| Formula | Space group | Theory | Result | expt. |
|---|---|---|---|---|
| LiMgRhO4 (lithium magnesium rhodium oxide) | Imma | r²SCAN shifted to the HSE06 gap | calculated absorption onset relative to the band gap 0.18 eV; direct absorption edge (α = 10 μm⁻¹) 2.56 eV; direct-transition absorption coefficient α(589 nm) 1.3 per μm; limiting efficiency of a 0.5-micrometre-thick solar cell based on the direct absorption spectrum 18.2 % | - |
| gamma′-vanadium(V) oxide | Pnma | r²SCAN shifted to the HSE06 gap | refractive index n_a at 589 nm 2.30; b-axis refractive index at 589 nm 2.49; n (E ∥ c, λ = 589 nm) 2.32 | V2O5 (Pmmn): refractive index 2.42 |